[r²SCAN+rVV10] Cs₃La₃UTe₈ (R3̄m, rhombohedral): mean net atomic charge of Cs from Bader analysis = 0.78 e, mean net atomic charge of La from Bader analysis = 1.76 e, mean net atomic charge of U from Bader analysis = 1.82 e, mean net atomic charge of Te from Bader analysis = -1.18 e